r²SCAN-D4 gives the SiH2BrI system under study an E_lat of 49.4 kJ/mol, a molar vol. of 72.6 cm³/mol and a ρ of 3.26 g/cm3. Quantum ESPRESSO (B86bPBE-XDM) gives the CH2BrI system under study an E_lat of 57.2 kJ/mol. VASP (PBE-MBD) gives CH3(CN) an E_lat of 52.2 kJ/mol, a molar vol. of 36.5 cm³/mol and a ρ of 1.12 g/cm3. Our DFT code (rVV10) predicts that the CH3I system under study has an E_lat of 55.2 kJ/mol, a molar vol. of 45.3 cm³/mol and a ρ of 3.13 g/cm3. Our DFT code (PBE-D3) predicts that the CBr4 system under study has an E_lat of 64.5 kJ/mol and a molar vol. of 89.9 cm³/mol. VASP (PBE-MBD) predicts that CH2Br2 has an E_lat of 41.0 kJ/mol, a molar vol. of 59.5 cm³/mol and a ρ of 2.92 g/cm3. Our DFT code (PBE-D3) gives the SiHBr(CN)2 system under study an E_lat of 80.2 kJ/mol and a molar vol. of 76.5 cm³/mol.